Relaxed structures from a DFT study of the aqueous cleavage of the Si-Si bond of Si(SiH3)(OH)2-SiH3 (a cluster model of silicon) by F⁻; 2 further explicit waters

They can include metastable forms and fragments. Learned potentials proposed many of the starting structures.

The reactants' complex (1 F, 12 H, 4 O and 3 Si atoms, charge -1, singlet), relaxed in B3LYP-D4 in a continuum of water:
20
pbc="F F F"
O -0.618 1.54 0.136
Si -0.756 0.095 0.923
O 0.454 -0.111 2.042
Si -2.786 0.125 2.107
Si -0.634 -1.681 -0.632
F 1.621 1.673 -1.048
O 1.32 0.473 -3.341
O 2.787 0.141 0.678
H 0.244 1.66 -0.378
H 1.369 -0.097 1.651
H -2.97 -1.146 2.858
H -3.93 0.272 1.166
H -2.832 1.253 3.077
H -1.003 -2.97 0.017
H -1.564 -1.473 -1.777
H 0.742 -1.831 -1.178
H 1.662 1.08 -4.013
H 1.451 0.95 -2.476
H 2.41 0.729 -0.04
H 3.036 -0.681 0.229

The products' complex (1 F, 12 H, 4 O and 3 Si atoms, charge -1, singlet), relaxed in B3LYP-D4 in a continuum of water:
20
pbc="F F F"
O -1.436 -1.495 -0.074
Si -0.472 -1.103 -1.26
O 1.076 -0.699 -0.845
Si -1.284 0.589 -2.672
Si 0.568 2.37 0.735
F -0.273 -2.39 -2.287
O -0.675 -1.584 2.398
O 1.911 -1.296 1.681
H -0.604 1.484 0.916
H 1.401 -0.919 0.067
H -1.781 1.756 -1.892
H -2.426 0.095 -3.493
H -0.252 1.099 -3.62
H 0.28 3.691 1.349
H 0.844 2.559 -0.709
H 1.754 1.778 1.399
H -0.883 -2.471 2.727
H -0.999 -1.569 1.432
H 2.253 -0.485 2.087
H 0.998 -1.41 2.061

An intermediate (1 F, 12 H, 4 O and 3 Si atoms, charge -1, singlet), relaxed in B3LYP-D4 in a continuum of water:
20
pbc="F F F"
O 0.916 1.562 0.15
Si -0.273 0.565 -0.567
O -0.816 -0.039 1.016
Si 0.317 -1.595 -1.304
Si -2.319 1.579 -1.165
F 0.326 1.105 -2.204
O 0.72 -1.619 2.56
O 2.771 0.1 1.669
H 1.401 2.077 -0.513
H -1.183 0.637 1.607
H 1.765 -1.654 -1.668
H 0.081 -2.711 -0.341
H -0.429 -1.955 -2.547
H -3.296 1.726 -0.043
H -2.137 2.942 -1.748
H -3.019 0.776 -2.213
H 0.113 -1.076 1.984
H 0.727 -2.499 2.154
H 2.169 -0.582 2.039
H 2.166 0.66 1.134

An intermediate (1 F, 12 H, 4 O and 3 Si atoms, charge -1, singlet), relaxed in B3LYP-D4 in a continuum of water:
20
pbc="F F F"
O -0.253 -0.118 0.561
Si -0.254 -0.731 -0.952
O 1.014 -1.721 -1.19
Si -0.358 0.894 -2.63
Si -1.436 2.851 0.735
F -1.606 -1.645 -1.092
O 0.985 -1.34 2.676
O 2.012 -3.099 0.86
H -0.647 0.849 0.678
H 1.384 -2.271 -0.439
H 0.745 1.874 -2.458
H -1.658 1.61 -2.576
H -0.223 0.254 -3.966
H -0.829 3.903 -0.186
H -1.432 3.676 2.018
H -2.897 3.069 0.357
H 1.652 -0.742 3.045
H 0.533 -0.819 1.968
H 1.69 -2.536 1.61
H 1.579 -3.958 0.981
